DFT results

Q: What does r2SCAN give for Mg substituting for Si neighboring Zr substituting for Si in α-quartz SiO2 [P3221, #154] (charge -2, atom: Zr with 4 O at 1.84 to 2.00 Å, part of the defect)?
A: The ground-state Bader charge of Zr is 2.55 e.

Q: What does PBE0-D3(BJ)//ωB97X-D3(BJ) give for the bimolecular gas-phase exchange ZrF4 + SiH2I2 → ZrF3I + SiH2FI (remark: not checked against measurements)?
A: The ΔrH(298 K) is -10.3 kJ/mol.

Q: What does r2SCAN ΔSCF on r2SCAN+rVV10 geometries give for an F atom (bonded to Ti, and to Ir of the surface; F-Ti 1.93 Å, F-surface Ir 2.14 Å) of intact adsorbed TiF4 on Ir(111), with a quarter layer of O in fcc hollows (2×2) (coverage 0.98 per nm²) (remark: not checked against measurements; partly dissociated, with a bond stretched by over 18%; a bond of the surface opens)?
A: The ΔBE(F 1s) vs. F bonded to Ti in TiF4(g) (adsorbate-free surface work function Φ added) is -3.49 eV, the F 1s BE shift, initial-state part (adsorbate-free surface WF added, reference: F bonded to Ti in gas-phase TiF4) is -0.45 eV and the F 1s BE shift due to final-state effects, referenced to F bound to Ti in TiF4 vapor (WF of the adsorbate-free surface added to the BE) is -3.04 eV.

Q: What does HSE06 ΔSCF on r2SCAN+rVV10 geometries give for a surface O atom (bonded to 2 Hf, and to Al of the adsorbate; 0.1 Å above the adsorbate-free surface's top heavy atom) beside intact adsorbed AlMe2Cl on pristine (001) facet of m-HfO2 (adsorbate coverage of 0.95 per nm²) (remark: its lab check passed, but had no case like this; the surface is metastable, as it has a lower form; a bond of the surface opens)?
A: The O 1s core-level binding energy (CLBE, from the surface's pre-adsorption vacuum level, aligned to one measured peak) is 536.10 eV and the ΔBE(O 1s) vs. the substrate peak is 0.06 eV.

Q: What does r2SCAN+rVV10 give for a gain peak (mostly the antisymmetric C-H stretch of CH3 bonded to N; the higher in wavenumber of 2 such) in the infrared difference spectrum (after less before, reacting groups only, field normal to the surface, 20 cm-1 line width) of the step Hf(NMe2)4 → Hf(NMe2)3* + NMe2* on Ru(0001), with a quarter layer of O in hcp hollows (2×2) (1.0 nm² surface cell) (remark: not checked against measurements; the product may have lower forms)?
A: The increase in infrared intensity per cell (equivalent single line of the same height) is 4.9 km/mol.

Task: estimate the rev-vdW-DF2 result for Ag substituted for one N atom 2.1 Å below the TiN(100) surface.
Answer: h_Ag above the clean-surface top atomic plane -1.58 angstrom, off-site displacement of Ag 0.56 angstrom, nearest Ag–Ti separation 2.33 angstrom, nearest Ag–N separation 2.79 angstrom, net charge on silver (Bader partitioning) -0.79 e and Δr_max (host atoms) 0.92 angstrom

Task: estimate the LAK on r2SCAN geometries result for an O atom (bonded to 4 In; 3.57 Å from the defect) at an O vacancy (charge +2; the missing O was bonded to 3 In and 1 Ga; nearest metals Ga at 2.3 Å, In at 2.6 Å, In at 2.6 Å, In at 2.6 Å and Zn at 2.7 Å) in amorphous In-Ga-Zn oxide (In:Ga:Zn = 4:1:1) (remark: such values missed their lab check; a learned potential made the glass).
Answer: electric quadrupole coupling constant C_Q of the O-17 nucleus 2.60 MHz

Q: What does harmonic transition-state theory on r2SCAN+rVV10//rev-vdW-DF2 give for dissociation of adsorbed BH2OC(CH3)(CHC(CH3)(O)) into adsorbed BHOC(CH3)(CHC(CH3)(O)) and an adsorbed H atom on the (100) surface of Rh (remark: the same calculation in rev-vdW-DF2 missed its lab check on barriers; a bond is so stretched that an adsorbate may be little more than its pieces)?
A: The log10 of the site-normalized backward rate constant in s⁻¹ at unit coverages, 300 °C is 6.2.

Task: estimate the rev-vdW-DF2 result for adsorbed Si2Cl6 on the mixed Ni/Si-terminated (111) surface of NiSi with an ethylcyclopentadienyl (EtCp) precoverage of 1.9 per nm² (supercell area of 1.54 nm²) (remark: this method missed its lab check on clean surfaces; the clean surface's cell may differ in width).
Answer: change in E_ads with respect to the pristine surface (positive = less strongly bound) -0.06 eV

Q: What does HSE06 give for C on Si's site near the interface of nitrided SiO2 on the polar faces of 4H-SiC (0.7 Å deep on the 4H-SiC side of interface 1, nitrided SiO2/Si-face 4H-SiC(0001)) (remark: one site in one model; shallow levels aren't counted)?
A: The stable charge state q at EF = EV (4H-SiC) is 1 e and the stable charge q for a Fermi energy at the 4H-SiC conduction-band edge is -2 e.

Q: What does r2SCAN-D4//ωB97X-D3(BJ) give for the reaction of SiH2ClOH with H2O to form SiH2(OH)2 and HCl in the gas phase (remark: the same calculation in ωB97M-V missed its lab check on activation energies)?
A: The enthalpic barrier at 298 K from infinitely separated reactants along the singlet reaction path is 57.7 kJ/mol.

Q: What does r2SCAN+rVV10 give for the etch step F(g) → F (on the site's own Ge), with the surface's Ge-F parted, and Si-F formed (the first reaction of F• near the Ge-Si back bond of (*Si)GeF3; once the site has reacted with 2 F2) on 2×1-reconstructed Si0.5Ge0.5(100) surface, one F per dimer atom (initial first coordination shell of one Ge: F at 1.70, 1.74, 1.75 Å and Si at 2.38 Å, in-plane cell area 1.22 nm²) (remark: not checked against measurements; its electronic state is in doubt; one random arrangement of the alloy)?
A: The energy of the product relative to the separated reactants is -3.66 eV.